Q: What does transition-state theory on optB88-vdW//r2SCAN+rVV10 give for the reaction HfCl4 → HfCl3* + Cl* at a full inhibitor layer of 1-hexyne (bound by BuCCH → C6H9* + ½ H2; 5.4 per nm²) on clean W(110) (lateral cell area 1.48 nm², under 10 Pa of gas) (remark: not checked against measurements; from a constrained structure, not a true saddle; other bonds change too; the inhibitors move aside, over an unknown barrier; the top may be a constrained point on the way into the layer; with estimated vibrations)?
A: The log10(k_rev/s⁻¹) at 250 °C is 11.2.

Task: estimate the transition-state theory on r2SCAN+rVV10 result for the reaction Ru(EtCp)2 → C14H17Ru* + H* (by C-H scission; Ru(EtCp)2 = bis(ethylcyclopentadienyl)ruthenium) at a full inhibitor layer of chlorotrimethylsilane (bound by SiMe3Cl → SiC3H8Cl* + ½ H2; 1.9 per nm²) on clean Ru(0001) (lateral cell area 1.57 nm², under 10 Pa of gas) (remark: not checked against measurements; an unconfirmed saddle; other bonds change too; the inhibitors move aside, over an unknown barrier; with estimated vibrations).
Answer: log10(k_rev/s⁻¹) at 250 °C 13.0 and decadic logarithm of the reaction probability per incident molecule at 250 °C 0.0

Task: estimate the transition-state theory on optB88-vdW//r2SCAN+rVV10 result for the reaction HfCp(NMe2)3 → C11H22HfN3* + H* (by C-H scission; HfCp(NMe2)3 = (cyclopentadienyl)tris(dimethylamido)hafnium) at a full inhibitor layer of butyl(dimethylamino)dimethylsilane (bound by SiMe2(nBu)(NMe2) → SiC8H20N* + ½ H2; 1.3 per nm²) on clean Cu(111) (lateral cell area 1.48 nm², under 10 Pa of gas) (remark: not checked against measurements; a product has no bond to the surface, and might desorb; with estimated vibrations).
Answer: log10(k_rev/s⁻¹) at 250 °C 12.6

Task: estimate the transition-state theory on optB88-vdW//r2SCAN+rVV10 result for the reaction Mo(NMe2)4 → C8H23MoN4* + H* (by C-H scission; Mo(NMe2)4 = tetrakis(dimethylamido)molybdenum) at a full inhibitor layer of acetic acid (bound by AcOH → C2H3O* + O* + ½ H2; 3.9 per nm²) on clean Mo(110) (lateral cell area 1.54 nm², under 10 Pa of gas) (remark: not checked against measurements; a product has no bond to the surface, and might desorb; an unconfirmed saddle; with estimated vibrations).
Answer: log10(k_rev/s⁻¹) at 250 °C 6.0

Task: estimate the transition-state theory on rev-vdW-DF2//r2SCAN+rVV10 result for the reaction O-H* + Al(iBu)3 → O-Al(iBu)2* + isobutane (Al(iBu)3 = triisobutylaluminium) on a-SiO2 (4.1 OH/nm²) (lateral cell area 1.45 nm², under 10 Pa of gas) (remark: this method missed its lab check on sticking probabilities; one patch of a glass that a learned potential made; the reference surface relaxed to a lower form; the slab has a lower form).
Answer: log10(k_rev/s⁻¹) at 250 °C -5.0 and decadic logarithm of the reaction probability per incident molecule at 250 °C 0.0

Q: What does transition-state theory on rev-vdW-DF2//r2SCAN+rVV10 give for the reaction O-H* + MoF6 → O-MoF5* + HF on β-Si3N4(0001) surface terminated with 6.0 OH nm⁻² and 6.0 NH nm⁻² (lateral cell area 1.50 nm², under 10 Pa of gas) (remark: this method missed its lab check on sticking probabilities; the slab has a lower form)?
A: The log10(k_rev/s⁻¹) at 250 °C is 5.0 and the decadic logarithm of the reaction probability per incident molecule at 250 °C is -9.8.

Task: estimate the transition-state theory on r2SCAN+rVV10 result for the reaction O-H* + MoCl5 → O-MoCl4* + HCl on O-terminated TiN(111) with 1 ML O on the sites of the next N layer and H on 1/3 of the O atoms (lateral cell area 0.93 nm², under 10 Pa of gas) (remark: this method missed its lab check on sticking probabilities; the saddle may be that of another motion).
Answer: log10(k_rev/s⁻¹) at 250 °C 12.6 and decadic logarithm of the reaction probability per incident molecule at 250 °C 0.0

Q: What does transition-state theory on ωB97M-V//r2SCAN+rVV10 give for the reaction O-H* + MoOF4 → O-MoOF3* + HF on a-HfO2 (6.7 OH/nm²) (lateral cell area 1.19 nm², under 10 Pa of gas) (remark: r2SCAN+rVV10 missed its lab check on sticking probabilities; one patch of a glass that a learned potential made; the products lie above the transition state; the saddle covers only part of the step)?
A: The log10(k_rev/s⁻¹) at 250 °C is 12.3 and the decadic logarithm of the reaction probability per incident molecule at 250 °C is 0.0.

Task: estimate the transition-state theory on optB88-vdW//r2SCAN+rVV10 result for the reaction O-H* + MoCl5 → O-MoCl4* + HCl at a full inhibitor layer of acetylacetone (enol) (bound by Hacac + OH* → C5H7O2* + H2O; 3.6 per nm²), less one molecule per cell, on a-Al2O3 (7.2 OH/nm²) (lateral cell area 1.11 nm², under 10 Pa of gas) (remark: not checked against measurements; a product has no bond to the surface, and might desorb; a surface atom is drawn up, over an unknown barrier; from a constrained structure, not a true saddle; one patch of a glass that a learned potential made; the slab has a lower form; the top may be a constrained point on the way into the layer; with estimated vibrations).
Answer: log10(k_rev/s⁻¹) at 400 °C 0.4